DFT results

- stillwellite-type calcium borophosphate: r2SCAN shear modulus 60 GPa, Young's modulus 151 GPa
- monoclinic Ti3Ni4P4 (Pm, #6): r2SCAN width of the hyperbolic range of photon energy 0.00 eV, chroma C* 1, lightness L* 76, redness a* 1, yellowness b* 0.6, share of sunlight that a flat surface absorbs 46 %
- hexagonal Pr2PdAs2 (P63/mmc, #194): phonons alone in r2SCAN, at 300 K mean free path of electrons at 300 K in r2SCAN 7.2 nm
- tetragonal RbNaSnTe5 (I4/mcm, #140): r2SCAN+rVV10 shear modulus 14 GPa, Young's modulus 35 GPa
- Mg2V4O9 (C2/c): r2SCAN largest atomic moment 1.25 μB, magnetisation 0.00 T
- orthorhombic CaNb2O4 (Pbcm, #57): r2SCAN lattice thermal conductivity along a at 300 K by the Boltzmann equation in r2SCAN 34.39 W/(m K), lattice thermal conductivity along b at 300 K by the Boltzmann equation in r2SCAN 11.41 W/(m K), lattice thermal conductivity along c at 300 K by the Boltzmann equation in r2SCAN 32.03 W/(m K), free path beyond which half of the heat is carried at 300 K by the Boltzmann equation in r2SCAN 68.2 nm, mean lattice thermal conductivity with one isotope of each element at 300 K by the Boltzmann equation in r2SCAN 26.48 W/(m K), share of the heat-carrying phonons' scattering that is by four-phonon collisions at 300 K by the Boltzmann equation in r2SCAN 3.3 %
- monoclinic Nb2NiSi2 (C2/m, #12): r2SCAN, harmonic lowest optical phonon at Γ (negative if imaginary) by r2SCAN 133 cm⁻¹, highest phonon at Γ without the LO shift by r2SCAN 491 cm⁻¹, lowest phonon among the waves that double the cell (negative if imaginary) by r2SCAN 75 cm⁻¹, most imaginary phonon (negative, or 0 if there is none) by r2SCAN 0 cm⁻¹, top of the phonon spectrum by r2SCAN 497 cm⁻¹, mean phonon frequency by r2SCAN 264 cm⁻¹
- rhombohedral Mg2InCr3S8 (R-3m, #166): r2SCAN density 3.46 g/cm³, energy above competing phases 18 meV/atom, cohesive energy 4.03 eV/atom
- hexagonal Sc2SbS (P63/mmc, #194), (10-10) surface plane: r2SCAN work function 4.0 eV
- olivine-type Mg2GeS4: r2SCAN+rVV10 formation energy -1.2 eV per atom
- rhombohedral calcium cyanamide (CaCN2) (R-3m, #166): the Bethe-Salpeter equation for an X-ray absorption spectrum (on r2SCAN's bands) cross-section at the first peak of the C K edge by the Bethe-Salpeter equation 13.9 Mb
- pyrite-type lead dioxide: HSE06 with spin-orbit coupling inversion energy by HSE06 (negative if inverted) -0.09 eV, band gap by HSE06 with spin-orbit coupling 0.00 eV, topological band gap by HSE06 0.00 eV
- Li2PtIn (F-43m): PBEsol bulk modulus 82 GPa
- LiOH (P4/nmm): r2SCAN formation energy -1.6 eV per atom [lab value: formation enthalpy -484.9 kJ/mol (tetragonal, 298 K)]
- Hg2GeSiP4 (I-4): HSE06 calculated least direct gap 1.43 eV, density 5.98 g/cm³, energy above competing phases 0 meV/atom
- orthorhombic CaTi2O5 (Pmmn, #59), temperature: 300, mass of: Ca, mass: 87.6: Boltzmann equation in r2SCAN, with Ca's mass set to 87.6 share of the lattice thermal conductivity that is tunnelling between modes at 300 K by the Boltzmann equation in r2SCAN, with one element's mass changed 7.81 %, share of the heat-carrying phonons' scattering that is by four-phonon collisions at 300 K by the Boltzmann equation in r2SCAN, with one element's mass changed 6.5 %, free path beyond which half of the heat is carried at 300 K by the Boltzmann equation in r2SCAN, with one element's mass changed 12.6 nm, lattice thermal conductivity along a at 300 K by the Boltzmann equation in r2SCAN, with one element's mass changed 7.12 W/(m K), lattice thermal conductivity along b at 300 K by the Boltzmann equation in r2SCAN, with one element's mass changed 4.00 W/(m K), lattice thermal conductivity along c at 300 K by the Boltzmann equation in r2SCAN, with one element's mass changed 3.79 W/(m K)
- calcium ferrite-type NaTi2O4: r2SCAN+DMFT at 600 K with no U on the anions, paramagnetic, from the conductivity under 0.5 eV plasma energy of the conductivity under 0.5 eV by DMFT 1.86 eV
- LiLa4GaO8 (Cmmm): HSE06 calculated band gap 3.6 eV
- Ta3N (P6322): r2SCAN net magnetic moment 0.0 μB per atom
- tetragonal Ca7Bi3O2 (I4/mmm, #139): r2SCAN+rVV10 formation energy -1.8 eV per atom
- tetragonal zinc silicon phosphide (ZnSiP2) (P-4m2, #115): HSE06 calculated least direct gap 1.46 eV [lab value: ZnSiP2 (I-42d): smallest direct gap 3.03 eV (80 K, thermoreflection)]
- L21 ScPd2In, wavelength: 800, thickness: 10: PBEsol, from the optical spectrum plasma energy of the free electrons 5.76 eV
- tetragonal Hg2GeSiAs4 (I-4, #82), (102) surface plane: r2SCAN+rVV10 surface energy 0.7 J/m²
- tetragonal Pr2Pd4P3 (I-4m2, #119): r2SCAN bulk modulus 132 GPa